DFT results

LiBaAuSbAs [P4/nmm] was studied in r2SCAN, where its phonon-limited resistivity at 300 K equals 43.1 μΩ cm.

Ac$_2$Al$_2$I [No. 194] was studied in r2SCAN, where its phonon-limited resistivity at 300 K equals 32.0 μΩ cm.

Within r2SCAN, ZrGa2 [Cmmm] is found to have a phonon-limited resistivity at 300 K of 20.5 μΩ cm.

Within PBEsol, B2 TiRu [No. 221] is found to have a phonon-limited resistivity at 300 K of 5.0 μΩ cm.

LaNiAsH [P3m1] was studied in r2SCAN, where its phonon-limited resistivity at 300 K equals 26.5 μΩ cm.

B2 YAl was studied in PBEsol, where its phonon-limited resistivity at 300 K equals 20.4 μΩ cm.

Within PBEsol, Hf$_3$Zr$_3$PdBi$_2$ [No. 189] is found to have a phonon-limited resistivity at 300 K of 48.1 μΩ cm.

YRhH$_3$ [No. 221] was studied in PBEsol, where its phonon-limited resistivity at 300 K equals 16.2 μΩ cm.

Within r2SCAN, BaIr2Al9 [P6/mmm] is found to have a phonon-limited resistivity at 300 K of 21.0 μΩ cm.

PrPd5Zn2 [I4/mmm] was studied in r2SCAN, where its phonon-limited resistivity at 300 K equals 17.5 μΩ cm.

Within r2SCAN, Zr5Si3O [P63/mcm] is found to have a phonon-limited resistivity at 300 K of 52.6 μΩ cm.

Within r2SCAN, ScCo2Si2 [I4/mmm] is found to have a phonon-limited resistivity at 300 K of 13.9 μΩ cm.

Sc3PbN [Pm-3m] was studied in r2SCAN, where its phonon-limited resistivity at 300 K equals 37.3 μΩ cm.

Within r2SCAN, Lu$_2$NiIr [No. 225] is found to have a phonon-limited resistivity at 300 K of 6.2 μΩ cm.

Within PBEsol, Ti3TaC4 [Pm-3m] is found to have a phonon-limited resistivity at 300 K of 13.4 μΩ cm.

Within r2SCAN, Sc$_2$RuAg$_2$ [No. 139] is found to have a phonon-limited resistivity at 300 K of 16.3 μΩ cm.